At the B2GP-PLYP-D3(BJ)//ωB97X-D3(BJ) level, the gas-phase dissociative electron attachment e⁻ + CHF2Cl → CHF2 + Cl⁻ (remark: not checked against measurements) shows a thermochemical threshold energy at 0 K of 0.02 eV. According to ωB97M-V//ωB97X-D3(BJ), the gas-phase dissociative ionization e⁻ + YH(OMe)2 → YH(OMe) + OCH3⁺ (rearranged) + 2 e⁻ (remark: not checked against measurements) has a thermochemical threshold energy at 0 K of 12.13 eV. According to DD-PBE0 + transition-state theory with r²SCAN prefactors, H_i in low-density a-InGaZnO₄ (ρ = 5.24 g/cm³) (168-atom supercell, sample 3) (remark: a learned potential made the glass; the activation energy is too high, to judge by measurements) has a log10 of the defect's diffusivity in cm²/s (at 100 °C, Fermi level at the conduction band minimum, with trapping at charge -1) of -26.3, a log10 of the defect's diffusivity in cm²/s (at 200 °C, Fermi level at the conduction band minimum, with trapping at charge -1) of -21.1, a log10 of the defect's diffusivity in cm²/s (at 300 °C, Fermi level at the conduction band minimum, with trapping at charge -1) of -17.7 and a log10 of the defect's diffusivity in cm²/s (at 400 °C, Fermi level at the conduction band minimum, with trapping at charge -1) of -15.2. At the GGA-PBEsol level, sphalerite-structure AlN:(Be,Hf) with 16.7 at.% Be and 16.7 at.% Hf relative to all cations (fully relaxed Al₃₂Be₈Hf₈N₄₈ supercell, one special quasi-random structure) (remark: not checked against measurements; sensitive to the k-mesh or electronic state) shows an energy relative to the wurtzite phase of 56.5 meV per formula unit. According to GGA-PBEsol, the band of the twist of SiH2 bonded to Cl and Sn (one mode per cell) at the reacting site after the step SiH2Cl2(g) → SiH2Cl* + Cl* (at the two atoms of one dimer (bare Si and bare Sn)) on Si(001)-(2×1) slab with the remaining surface sites passivated by hydrogen (2.4 nm² surface cell) (remark: the product may have lower forms) has a harmonic wavenumber of 650 cm-1. At the GGA-PBEsol level, the point defect Cd_Al in α-Al (remark: this method missed its lab check) shows a relaxation volume of 6.0 Å³, a slope of the formation energy with tensile biaxial strain in the (111) plane of -35 meV/% and a slope of the formation energy with tensile strain under uniaxial stress along [100] of -9 meV/%. At the r²SCAN ΔSCF on r²SCAN+rVV10 geometries level, a C atom (in C6H18N3Si; bonded to 3 H and N; C-N 1.47 Å; one of 5 alike) of reacted SiH(NMe2)3 (split into C6H18N3Si (on Rh) and H (on Rh)) on clean Rh(111) (surface coverage 1.01 nm⁻²) (remark: not checked against measurements; other products may be lower) shows a core-level C 1s binding-energy shift (relative to C bonded to 3 H and N in gaseous SiH(NMe2)3, after adding the adsorbate-free surface's work function) of -0.46 eV, an initial-state part of the C 1s shift (relative to C bonded to 3 H and N in gaseous SiH(NMe2)3, after adding the adsorbate-free surface's work function) of 1.82 eV and a final-state (screening) part of the C 1s shift (relative to C bonded to 3 H and N in gaseous SiH(NMe2)3, after adding the adsorbate-free surface's work function) of -2.28 eV. At the transition-state theory on HSE06-D3(BJ)//r²SCAN+rVV10 level, the reaction O-[C3H9Si]* + Hf(NMe2)4 → O-Hf(NMe2)3* + [C3H9Si]NMe2 (Hf(NMe2)4 = tetrakis(dimethylamido)hafnium) at a full inhibitor layer of (dimethylamino)trimethylsilane (bound by SiMe3(NMe2) + H* → SiC3H9* + C2H7N; 3.4 per nm²) on amorphous TiO2 with 4.1 OH per nm² (1.46 nm² cell, gas at 10 Pa) (remark: not checked against measurements; from a constrained structure, not a true saddle; one patch of a glass that a learned potential made; with estimated vibrations) shows a log10 of the net rate per site in s⁻¹, ignoring competing reactions (150 °C) of -17.2, a log10 of the net rate per site in s⁻¹, ignoring competing reactions (250 °C) of -15.1 and a log10 of the net rate per site in s⁻¹, ignoring competing reactions (350 °C) of -13.6. At the HSE level, the point defect Y_Si in low quartz (SiO₂) (global-minimum configuration found for each charge state) (remark: not checked against measurements) shows a lowest principal value of the elastic dipole (positive if it expands the crystal) (charge -1, Fermi level at the valence band top) of -0.4 eV, a middle principal value of the elastic dipole (positive if it expands the crystal) (charge -1, Fermi level at the valence band top) of 5.5 eV and a highest principal value of the elastic dipole (positive if it expands the crystal) (charge -1, Fermi level at the valence band top) of 14.1 eV. At the B2GP-PLYP-D3(BJ)//ωB97X-D3(BJ) level, the gas-phase dissociative electron attachment e⁻ + BuPO3H2 → CH3CH2CH2CH2PO2OH⁻ + H (parent molecule: butylphosphonic acid) (remark: not checked against measurements) shows a thermochemical threshold energy at 0 K of 0.77 eV. According to PBEsol on HSE06 geometries, the point defect C_O in wurtzite ZnO (space group P6₃mc) (charge -1, spin 1/2, about C1 symmetry, nucleus: Zn with 1 C at 1.95 Å and 3 O at 1.99 to 2.03 Å, 1.95 Å from the atom with the most spin) has a quadrupole coupling eQVzz/h of ⁶⁷Zn of -16.0 MHz and a net spin on the atom (in its Voronoi cell) of 0.054 electrons. According to r²SCAN-D4//ωB97X-D3(BJ), the gas-phase dissociation Si(NH2)(NMe2) → Si(NH2) + NMe2 (remark: not checked against measurements) has a bond dissociation energy at 0 K of 3.48 eV.